LAK on r2SCAN geometries gives an In atom (bonded to 5 O; to 6 O without the defect; 2.36 Å from the defect) at an O vacancy (charge +2; the missing O was bonded to 4 In; nearest metals In at 2.0 Å, In at 2.3 Å, In at 2.3 Å, In at 2.4 Å and Ga at 3.8 Å) in amorphous In-Ga-Zn oxide (In:Ga:Zn = 2:3:1) (remark: such values missed their lab check, which had only other elements; a learned potential made the glass; includes a lasting rearrangement of the glass) a ¹¹⁵In quadrupolar coupling constant C_Q of -187 MHz. LAK on r2SCAN geometries gives an In atom (bonded to 6 O; 3.45 Å from the defect) at interstitial H (charge -1; as a hydroxyl; nearest metals Zn at 2.6 Å, In at 2.6 Å, In at 2.7 Å, In at 2.8 Å and In at 2.8 Å) in amorphous indium zinc oxide with an atomic In:Zn ratio of 5:1 (remark: such values missed their lab check, which had only other elements; a learned potential made the glass; it may ionize in a larger cell; metals trap two of the electrons, and in HSE06 such forms are almost never as stable as charge +1; includes a lasting rearrangement of the glass; the sign means little, as η is near 1) a ¹¹⁵In quadrupolar coupling constant C_Q of 142 MHz. r²SCAN gives an In atom (bonded to 6 O at 2.07 to 2.26 Å) in amorphous mixed oxide of indium, gallium and zinc in the atomic proportions 10:1:1 (pristine structure from quench run 6) (remark: such values missed their lab check, which had only other elements; a learned potential made the glass) a ¹¹⁵In quadrupolar coupling constant C_Q of -90 MHz and an asymmetry parameter η of the electric field gradient tensor of 0.81. HSE06 on r2SCAN geometries gives an In atom (bonded to 5 O; 3.69 Å from the defect) at an O vacancy with one H 3.9 Å away (charge -1; as H on metal; the missing O was bonded to 2 In and 1 Zn; the metals nearest to the vacant site are Ga at 1.1 Å, Zn at 1.8 Å, Zn at 2.0 Å, In at 3.3 Å and Zn at 3.4 Å) in amorphous In-Ga-Zn oxide (In:Ga:Zn = 3:1:1) (remark: such values missed their lab check, which had only other elements; a learned potential made the glass; it may ionize in a larger cell; metals trap two of the electrons, and in HSE06 such forms are almost never as stable as charge +1) a ¹¹⁵In quadrupolar coupling constant C_Q of -303 MHz. r²SCAN gives an In atom (bonded to 6 O at 2.03 to 2.39 Å) in amorphous mixed oxide of indium, gallium and zinc in the atomic proportions 4:1:1 (pristine structure from quench run 6) (remark: such values missed their lab check, which had only other elements; a learned potential made the glass) a ¹¹⁵In quadrupolar coupling constant C_Q of -361 MHz and an asymmetry parameter η of the electric field gradient tensor of 0.45. r²SCAN gives an In atom (bonded to 5 O; 3.05 Å from the defect) at interstitial H (charge -1; as H on metal; nearest metals In at 1.9 Å, In at 2.0 Å, Zn at 2.9 Å, In at 3.1 Å and In at 3.1 Å) in amorphous indium zinc oxide with an atomic In:Zn ratio of 2:1 (remark: such values missed their lab check, which had only other elements; a learned potential made the glass; usually not the lowest form at this charge) a ¹¹⁵In quadrupolar coupling constant C_Q of 200 MHz and an asymmetry parameter η of the electric field gradient tensor of 0.19. LAK on r2SCAN geometries predicts that an In atom (bonded to 6 O; 3.81 Å from the defect) at an O vacancy holding one H (charge -1; as H on metal; the missing O was bonded to 1 In, 1 Ga and 1 Zn; nearest metals Zn at 1.9 Å, Ga at 1.9 Å, In at 2.2 Å, Ga at 3.2 Å and In at 3.7 Å) in amorphous mixed oxide of indium, gallium and zinc in the atomic proportions 3:2:1 (remark: such values missed their lab check, which had only other elements; a learned potential made the glass; metals trap two of the electrons, and in HSE06 such forms are almost never as stable as charge +1) has a ¹¹⁵In quadrupolar coupling constant C_Q of 264 MHz. r²SCAN gives an In atom (bonded to 6 O; 3.24 Å from the defect) at interstitial H (charge -1; as a hydroxyl; nearest metals Zn at 2.3 Å, In at 2.5 Å, Ga at 2.8 Å, In at 3.0 Å and Zn at 3.2 Å) in amorphous mixed oxide of indium, gallium and zinc in the atomic proportions 5:1:6 (remark: such values missed their lab check, which had only other elements; a learned potential made the glass; it may ionize in a larger cell; metals trap two of the electrons, and in HSE06 such forms are almost never as stable as charge +1; includes a lasting rearrangement of the glass; the sign means little, as η is near 1) a ¹¹⁵In quadrupolar coupling constant C_Q of -114 MHz and an asymmetry parameter η of the electric field gradient tensor of 0.93. HSE06 on r2SCAN geometries predicts that an In atom (bonded to 7 O at 2.13 to 2.43 Å) in amorphous In-Ga oxide (In:Ga = 2:1) (defect-free, quenched sample 3) (remark: such values missed their lab check, which had only other elements; a learned potential made the glass) has a ¹¹⁵In quadrupolar coupling constant C_Q of -159 MHz. LAK on r2SCAN geometries gives an In atom (bonded to 6 O; to 5 O without the defect; 2.61 Å from the defect) at interstitial H (charge +1; as a hydroxyl; nearest metals Ga at 2.5 Å, In at 2.6 Å, Ga at 2.7 Å, Ga at 2.8 Å and In at 3.2 Å) in amorphous indium gallium oxide with an atomic In:Ga ratio of 1:2 (remark: such values missed their lab check, which had only other elements; a learned potential made the glass) a ¹¹⁵In quadrupolar coupling constant C_Q of 323 MHz. HSE06 on r2SCAN geometries gives an In atom (bonded to 6 O at 2.14 to 2.33 Å) in amorphous mixed oxide of indium, gallium and zinc in the atomic proportions 2:1:1 (pristine structure from quench run 8) (remark: such values missed their lab check, which had only other elements; a learned potential made the glass) a ¹¹⁵In quadrupolar coupling constant C_Q of 222 MHz. r²SCAN predicts that an In atom (bonded to 5 O and 1 H; to 6 O without the defect; 2.20 Å from the defect) at an O vacancy holding one H (charge +1; as H on metal; the missing O was bonded to 1 In and 3 Zn; nearest metals Zn at 1.7 Å, Zn at 2.2 Å, In at 2.2 Å, Zn at 2.5 Å and Zn at 3.2 Å) in amorphous indium zinc oxide with an atomic In:Zn ratio of 1:3 (remark: such values missed their lab check, which had only other elements; a learned potential made the glass; the sign means little, as η is near 1) has a ¹¹⁵In quadrupolar coupling constant C_Q of 223 MHz and an asymmetry parameter η of the electric field gradient tensor of 0.97. r²SCAN predicts that an In atom (bonded to 6 O; 3.95 Å from the defect) at an O vacancy (charge 0; the missing O was bonded to 4 In; nearest metals In at 1.7 Å, In at 2.3 Å, In at 2.6 Å, In at 2.7 Å and Ga at 2.9 Å) in amorphous indium gallium oxide with an atomic In:Ga ratio of 3:1 (remark: such values missed their lab check, which had only other elements; a learned potential made the glass; it may ionize in a larger cell) has a ¹¹⁵In quadrupolar coupling constant C_Q of 167 MHz and an asymmetry parameter η of the electric field gradient tensor of 0.47. LAK on r2SCAN geometries predicts that an In atom (bonded to 5 O; 3.99 Å from the defect) at an O vacancy holding two H (charge +2; as one H on metal and a hydroxyl; the missing O was bonded to 3 Ga; nearest metals Ga at 1.9 Å, Ga at 2.0 Å, Ga at 2.4 Å, In at 3.3 Å and Ga at 3.3 Å) in amorphous In-Ga oxide (In:Ga = 1:1) (remark: such values missed their lab check, which had only other elements; a learned potential made the glass) has a ¹¹⁵In quadrupolar coupling constant C_Q of -171 MHz. HSE06 on r2SCAN geometries predicts that an In atom (bonded to 4 O; to 6 O without the defect; 3.22 Å from the defect) at interstitial H (charge -1; as H on metal; nearest metals Zn at 1.6 Å, Ga at 1.8 Å, Ga at 2.6 Å, Ga at 3.2 Å and In at 3.2 Å) in amorphous mixed oxide of indium, gallium and zinc in the atomic proportions 1:2:1 (remark: such values missed their lab check, which had only other elements; a learned potential made the glass; usually not the lowest form at this charge; includes a lasting rearrangement of the glass) has a ¹¹⁵In quadrupolar coupling constant C_Q of 207 MHz. r²SCAN predicts that an In atom (bonded to 5 O; 3.78 Å from the defect) at an O vacancy holding one H (charge -1; as H on metal; the missing O was bonded to 2 Ga and 1 Zn; nearest metals Zn at 1.6 Å, Ga at 1.7 Å, Ga at 1.9 Å, Ga at 3.2 Å and Ga at 3.2 Å) in amorphous mixed oxide of indium, gallium and zinc in the atomic proportions 1:4:1 (remark: such values missed their lab check, which had only other elements; a learned potential made the glass; metals trap two of the electrons, and in HSE06 such forms are almost never as stable as charge +1) has a ¹¹⁵In quadrupolar coupling constant C_Q of -293 MHz and an asymmetry parameter η of the electric field gradient tensor of 0.70. LAK on r2SCAN geometries predicts that an In atom (bonded to 5 O; 3.26 Å from the defect) at interstitial H (charge -1; as H on metal; nearest metals Zn at 1.6 Å, Ga at 1.7 Å, Zn at 3.0 Å, Ga at 3.2 Å and In at 3.3 Å) in amorphous InGaZnO4 (cooled at 3 K/ps) (remark: such values missed their lab check, which had only other elements; a learned potential made the glass; usually not the lowest form at this charge) has a ¹¹⁵In quadrupolar coupling constant C_Q of 175 MHz. LAK on r2SCAN geometries gives an In atom (bonded to 5 O; to 6 O without the defect; 2.43 Å from the defect) at an O vacancy (charge +2; the missing O was bonded to 2 In and 2 Zn; nearest metals Zn at 2.1 Å, Zn at 2.3 Å, In at 2.4 Å, In at 2.4 Å and Zn at 2.8 Å) in amorphous In-Zn oxide (In:Zn = 1:2) (remark: such values missed their lab check, which had only other elements; a learned potential made the glass; includes a lasting rearrangement of the glass) a ¹¹⁵In quadrupolar coupling constant C_Q of 181 MHz. HSE06 on r2SCAN geometries gives an In atom (bonded to 4 O and 1 H; to 5 O without the defect; 1.92 Å from the defect) at an O vacancy with one H 3.6 Å away (charge -1; as H on metal; the missing O was bonded to 1 In and 3 Zn; the metals nearest to the vacant site are In at 2.0 Å, Zn at 2.1 Å, In at 2.4 Å, In at 2.6 Å and Zn at 3.1 Å) in amorphous indium zinc oxide with an atomic In:Zn ratio of 1:1 (remark: such values missed their lab check, which had only other elements; a learned potential made the glass; it may ionize in a larger cell; metals trap two of the electrons, and in HSE06 such forms are almost never as stable as charge +1) a ¹¹⁵In quadrupolar coupling constant C_Q of 153 MHz. r²SCAN gives an In atom (with a share of the trapped electrons; neighbours O at 2.19, 2.22, 2.32 and 2.33 Å; nearest metal Ga at 2.78 Å; 2.63 Å from the defect) at interstitial H (charge -1; as a hydroxyl; nearest metals Ga at 2.4 Å, In at 2.6 Å, Ga at 2.7 Å, Ga at 2.9 Å and Ga at 2.9 Å) in amorphous indium gallium oxide with an atomic In:Ga ratio of 1:5 (remark: such values missed their lab check, which had only other elements; a learned potential made the glass; metals trap two of the electrons, and in HSE06 such forms are almost never as stable as charge +1) a ¹¹⁵In quadrupolar coupling constant C_Q of -343 MHz and an asymmetry parameter η of the electric field gradient tensor of 0.69. r²SCAN predicts that an In atom (bonded to 6 O; 2.41 Å from the defect) at an O vacancy (charge +2; the missing O was bonded to 3 In and 1 Zn; nearest metals In at 2.1 Å, In at 2.4 Å, In at 2.7 Å, Zn at 2.8 Å and Zn at 3.4 Å) in amorphous In-Ga-Zn oxide (In:Ga:Zn = 2:1:3) (remark: such values missed their lab check, which had only other elements; a learned potential made the glass; includes a lasting rearrangement of the glass) has a ¹¹⁵In quadrupolar coupling constant C_Q of -166 MHz and an asymmetry parameter η of the electric field gradient tensor of 0.61. HSE06 on r2SCAN geometries gives an In atom (bonded to 7 O at 2.13 to 2.58 Å) in amorphous mixed oxide of indium, gallium and zinc in the atomic proportions 2:1:2 (pristine structure from quench run 5) (remark: such values missed their lab check, which had only other elements; a learned potential made the glass) a ¹¹⁵In quadrupolar coupling constant C_Q of -101 MHz. LAK on r2SCAN geometries predicts that an In atom (bonded to 4 O; to 5 O without the defect; 2.63 Å from the defect) at an O vacancy (charge 0; the missing O was bonded to 1 In and 3 Zn; nearest metals Zn at 1.3 Å, Zn at 1.5 Å, Zn at 2.1 Å, In at 2.6 Å and In at 3.4 Å) in amorphous In-Zn oxide (In:Zn = 1:5) (remark: such values missed their lab check, which had only other elements; a learned potential made the glass; includes a lasting rearrangement of the glass; the sign means little, as η is near 1) has a ¹¹⁵In quadrupolar coupling constant C_Q of -248 MHz.